Crystal  Space group  System  Functional  Calculated band-gap energy [eV]
InNi2Sn2  -  slab cut parallel to the (100) plane, about 9 Å thick ({100} on the underlying tetragonal axes), with Sb for the outermost Sn  HISS+SOC  0.0
(010) monoclinic NiYZn3 surface  P2_1/m  4.0 Å film  HSE  0.0